zircon (ZrSiO4), H–F defect pair (H_i–F_O), charge +1, spin 1/2, about C1 symmetry, nucleus: O with 1 Si at 1.61 Å and 2 Zr at 2.12 to 2.20 Å, 2.12 Å from the atom with the most spin | r²SCAN on HSE06 geometries (remark: this charge is never the stable one) | quadrupole coupling eQVzz/h of ¹⁷O: 2.59 MHz | net spin on the atom (in its Voronoi cell): 0.040 electrons
ferroelectric LiNbO3 (space group R3c), Pd on Nb's site | DFT (r2SCAN) | distance from the Pd atom to its nearest neighbour, O (charge -1): 1.98 Å | displacement of the Pd atom from the lattice site (charge -1): 0.16 Å | distance from the Pd atom to its nearest neighbour, O (charge -2): 2.01 Å | displacement of the Pd atom from the lattice site (charge -2): 0.15 Å | distance from the Pd atom to its nearest neighbour, O (charge -3): 2.13 Å | displacement of the Pd atom from the lattice site (charge -3): 0.13 Å
amorphous SiO2 of ordinary density, built by bond switching, reaction Si-O + HBr → Si-Br + H-O of one molecule with one Si-O bond, at one 1.61 Å bond picked as typical, with the attacked Si bonded to 4 O, and the leaving O to 2 Si at an angle of 146° to the bond | PBE0-D3(BJ) on r²SCAN+rVV10 geometries (remark: the glass is a bond-switching model; the attacked bond doesn't fully break) | calculated gap of the cell at Γ (at the transition state): 6.40 eV | calculated gap of the cell at Γ (in the product): 6.82 eV
a Ge vacancy near the interface of GeO2 on Ge(001), 3.5 Å into the Ge from interface 1, at a site bonded to 4 Ge | hybrid DFT (HSE06) (remark: one site in one model; one charge is only metastable; not converged with the cell's size; this method missed its lab check) | vertical level above valence band of Ge (charge -2 to -3): 0.91 eV | relaxation energy after the vertical transition (charge -2 to -3): 0.12 eV | vertical level above valence band of Ge (charge -3 to -2): 0.68 eV | relaxation energy after the vertical transition (charge -3 to -2): 0.10 eV | mass-weighted displacement ΔQ between the charge states (-2/-3): 2.8 amu^½ Å
reaction Ti(CH3)Cl3* + Si* → Ti(CH3)Cl2* + SiCl* on Si/Ti-terminated C54-TiSi2(131) (axes a < b < c) | r²SCAN+rVV10//rev-vdW-DF2 (remark: the same calculation in rev-vdW-DF2 missed its lab check; the barrier may be too low, as DFT didn't follow the whole path) | activation barrier from the separately adsorbed reactants: 0.99 eV
beta-Ga2O3 (space group C2/m), N on O's site next to interstitial H, on the O site with 3 Ga neighbours at a mean 1.91 Å, net spin 1 μB at charge +3 and 0 μB at charge +2, in a metastable form at charge +2 | DFT (r2SCAN) (remark: the pair isn't bound at some charges; from an extrapolated curve; such barriers missed their lab check, and real ones can be far lower) | Marcus capture barrier (electron capture at charge +3): 0.04 eV
hydroxylated α-Al2O3(0001) surface with 15.3 bridging OH groups per nm², Al atom (in CH3AlClO3; bonded to C and Cl, and to 3 O of the surface) of the adsorbed product of the step O-AlMeCl* + O3 → O-AlCl(CH2-OOOH)* (earlier: AlMe2Cl monomer binds at O-H and loses Me as CH4), surface coverage 0.73 nm⁻² | PBEsol ΔSCF on r²SCAN+rVV10 geometries (remark: its lab check passed, but had no case like this; the product may have lower forms) | core-level Al 2p3/2 binding-energy shift (relative to the substrate's own line): 0.54 eV
amorphous oxide with a metal composition of In:Ga:Zn = 3:2:1, Ga atom (bonded to 4 O; 3.25 Å from the defect) at an O vacancy (charge +2; the missing O was bonded to 1 In, 2 Ga and 1 Zn; nearest metals In at 2.3 Å, Zn at 2.4 Å, Ga at 2.6 Å, Ga at 2.7 Å and Ga at 3.1 Å) | LAK on r²SCAN geometries (remark: such values missed their lab check; a learned potential made the glass; the sign means little, as η is near 1) | quadrupole coupling C_Q of ⁷¹Ga: -18.9 MHz